Calculated properties

## activated complex in the gas-phase protolytic reaction between Si(NH2)3(OCH3) and NH3 that yields Si(NH2)4 and CH3OH, via the spin-singlet route
ωB97X-D3(BJ) results
d(Si–O) of the breaking bond: 2.13 angstrom
Si–O Mayer BO (bond being broken): 0.47
d(H–N) of the breaking bond: 1.21 angstrom
H–N Mayer BO (bond being broken): 0.57
interatomic distance R(Si-N) of the incipient bond: 1.87 angstrom
Mayer bond order of the incipient Si···N bond: 0.83